When a phosphorus-for-oxygen substitution (site 6 of 8) in monoclinic ordered AlTa0.5Nb0.5O4 in Cm (dopant: P, 12.5%) is calculated with r2SCAN, the net spin magnetic moment per cell is 1 Bohr magnetons and the highest spin moment of any atom is 0.373 Bohr magnetons.

We ran r2SCAN on a selenium-for-oxygen substitution in rhombohedral Zr3HfO in R-3m (sublattice concentration 1/7) and found that its density of electronic states g(E) within roughly 0.4 eV on either side of the Fermi level is 0.715 states/eV per atom.

We ran HSE06 on a (001)-cut slab of Al12Cr (thickness ~8 Å, Zn replacing the outermost Al atoms) and found that its calculated bandgap is 0.00 eV.

When the (10-10) facet of hexagonal AlAg5 in P-62m (8.6 Å thin film) is calculated with EAM (force field), the surface energy is 1.09 J/m2.

When a bromine-for-iodine substitution (site 1 of 2) in a sheet of ZrI2 (sublattice concentration 1/24) is calculated with r2SCAN, the electron affinity is 3.79 eV.

We ran PBEsol+DMFT on tetragonal AgCoTi4 in P4/mmm and found that its maximum dynamically screened moment of a d shell in the paramagnetic state is 0.337 Bohr magnetons, its largest unscreened (instantaneous) d-shell local moment is 1.685 Bohr magnetons and its quasiparticle mass enhancement is 1.357.

We ran PBEsol on the (010) facet of orthorhombic CuPS in Pnma (5.3 Å thin film) and found that its calculated min. direct gap is 1.189 eV.

When the (110) facet of tetragonal La2AsSe in P4/mmm (15.2 Å thin film) is calculated with r2SCAN, the WF is 2.60 eV.

When a bismuth-for-arsenic substitution in rhombohedral GeAs2Te4 in R-3m (dopant: Bi, 12.5%) is calculated with r2SCAN+rVV10, the a is 4.117 Å, the unit-cell parameter c is 40.66 Å, the doped-site bond distance d_avg, averaged over the 6 nearest neighbours is 3.080 Å and the relative change in mean atomic volume is 2.511 %.

When the (100) facet of tetragonal InAgAuPd in I-4m2 (10.4 Å thin film) is calculated with PBEsol (remark: doubtful), the density of electronic states g(E) within roughly 0.2 eV on either side of the Fermi level is 0.411 states/eV per atom.

When the (110) facet of cubic PdMoHf2 in Fm-3m (4.6 Å thin film) is calculated with PBEsol+DMFT, the maximum dynamically screened moment of a d shell in the paramagnetic state is 0.128 Bohr magnetons, the largest unscreened (instantaneous) d-shell local moment is 1.780 Bohr magnetons and the quasiparticle mass enhancement is 1.064.

We ran PBEsol on Rb2NiF4 in I4/mmm and found that its highest spin moment of any atom is 1.564 Bohr magnetons.